First-principles data

amorphous InGaZnO4 generated with a cooling rate of 3 K/ps, O atom (bonded to 2 Ga and 1 Zn; 3.31 Å from the defect) at an O vacancy (charge 0; the missing O was bonded to 1 In, 1 Ga and 2 Zn; nearest metals Ga at 1.7 Å, Zn at 1.7 Å, In at 2.6 Å, Zn at 2.8 Å and Ga at 3.7 Å)
functional: DFT-r2SCAN
remark: such values missed their lab check; a learned potential made the glass
¹⁷O quadrupole coupling constant (C_Q): 6.10 MHz
asymmetry ηQ of the quadrupole coupling tensor: 0.42